Computed values

crystal, space group, system, functional, tensile surface stress averaged over directions [N/m]
LaPdCd2(112) surface, Cmcm, terminated by PdCd over LaCd, r2SCAN meta-GGA, 0.7
tetragonal perovskite TiSnO3(100) surface, -, terminated by a half layer of SnO over TiO2, r2SCAN meta-GGA, 1.9
HoHg3(0001) surface, P6_3/mmc, terminated by HoHg3 over HoHg3, r2SCAN meta-GGA, 2.0
rock-salt TbSb(110) surface, -, terminated by a half layer of TbSb over TbSb, r2SCAN+rVV10, 0.6